6-atom iridium cluster on the α-cristobalite SiO2(101) surface functionalized with 4.9 NH2 groups per nm², lowest flat-lying form | r2SCAN+rVV10 (remark: the program warned about an electronic state; the surface is metastable, as it has a lower form) | shortest intracluster Ir–Ir distance: 2.28 Å | shortest distance to a surface N atom: 2.11 Å | Bader net charge on the supported cluster (positive = electron-deficient): -0.35 e | Hirshfeld-partitioned net spin moment on the supported cluster: 0.1 μB | energy to detach the cluster from the support with its shape held frozen (positive if bound): 4.25 eV
Ir_3/ML-WSe2 (ML = monolayer), lowest flat-lying form | r2SCAN+rVV10 (remark: the flat form isn't level) | shortest intracluster Ir–Ir distance: 2.38 Å | shortest distance to a surface Se atom: 2.31 Å | Bader net charge on the supported cluster (positive = electron-deficient): -0.19 e | Hirshfeld-partitioned net spin moment on the supported cluster: 0.9 μB | energy to detach the cluster from the support with its shape held frozen (positive if bound): 3.11 eV
Ir_2 on α-Al2O3(0001) with 15.3 μ-OH per nm² (hydroxylated surface), lowest heaped or upright form | r2SCAN+rVV10 | shortest intracluster Ir–Ir distance: 2.23 Å | shortest distance to a surface O atom: 2.12 Å | Bader net charge on the supported cluster (positive = electron-deficient): -0.08 e | Hirshfeld-partitioned net spin moment on the supported cluster: 3.9 μB | energy to detach the cluster from the support with its shape held frozen (positive if bound): 1.99 eV
Ir_n cluster (n = 2) adsorbed on a 1T-phase PtSe2 monolayer, lowest heaped or upright form | r2SCAN+rVV10 | shortest intracluster Ir–Ir distance: 2.29 Å | shortest distance to a surface Se atom: 2.36 Å | Bader net charge on the supported cluster (positive = electron-deficient): 0.04 e | Hirshfeld-partitioned net spin moment on the supported cluster: 2.4 μB | energy to detach the cluster from the support with its shape held frozen (positive if bound): 3.13 eV
iridium cluster (n = 2) on a graphene support, lowest heaped or upright form | r2SCAN+rVV10 | shortest intracluster Ir–Ir distance: 2.21 Å | shortest distance to a surface C atom: 2.32 Å | Bader net charge on the supported cluster (positive = electron-deficient): 0.06 e | Hirshfeld-partitioned net spin moment on the supported cluster: 0.0 μB | energy to detach the cluster from the support with its shape held frozen (positive if bound): 1.43 eV
a 5-atom Ir cluster on bare IrO2(110), lowest flat-lying form | r2SCAN+rVV10 (remark: the thin slab distorts) | shortest intracluster Ir–Ir distance: 2.34 Å | shortest distance to a surface O atom: 1.95 Å | Bader net charge on the supported cluster (positive = electron-deficient): 1.69 e | Hirshfeld-partitioned net spin moment on the supported cluster: 3.5 μB | energy to detach the cluster from the support with its shape held frozen (positive if bound): 13.24 eV
5-atom Ir cluster on TiN(111) capped by 1 ML NH occupying the N sites of the following layer, lowest flat-lying form | r2SCAN+rVV10 (remark: a lower flat form between the capping groups may have been missed; an idealized termination) | shortest intracluster Ir–Ir distance: 2.31 Å | shortest distance to a surface H atom: 2.02 Å | Bader net charge on the supported cluster (positive = electron-deficient): -0.69 e | Hirshfeld-partitioned net spin moment on the supported cluster: 4.9 μB | energy to detach the cluster from the support with its shape held frozen (positive if bound): 2.62 eV